First-principles data

According to rVV10, the Zn_Ga defect (site 4 of 4) in Ga₄Te₃S (P1) (1 out of 16) has a calculated widest gap in the density of states around EF of 0.423 eV and a calculated energy separation between the highest filled and lowest empty states of 0.000 eV.